Compound  Symmetry  Case  Method  Result
PdPt4  I4/m  (121) surface, slab: large  RPBE  Ead of H using RPBE -0.43 eV; Ead of S using RPBE -1.594 eV; DFT-RPBE ΔΔE_ads(H − S) 1.16 eV
PtAuGa2  P-3m1  (110) surface  RPBE  Ead of H using RPBE 0.14 eV
Pr5CoSb2(011)  Pnma, orthorhombic  -  RPBE  Ead of H using RPBE -0.82 eV; E_ads of OH (RPBE) -2.05 eV; ΔE_H* − ΔE_OH* from RPBE 1.23 eV
Hf6PtAl2(11-21)  P-62m, hexagonal  -  RPBE  Ead of H using RPBE -1.038 eV